DFT results

Within DFT-PBEsol, Au4CoRu4 in I4/mmm (-1.2% biaxial strain in the (100) plane) is found to have a lattice parameter c of 3.760 angstrom, a density of 15.82 g/cm^3, an avg. NN distance rNN of 2.630 angstrom, a minimum first-shell coordination distance d_min of Co of 2.704 angstrom, a longest Co bond length in the first coordination shell of 2.966 angstrom and an out-of-plane strain ε⊥ for the (100) orientation of 1.427 %.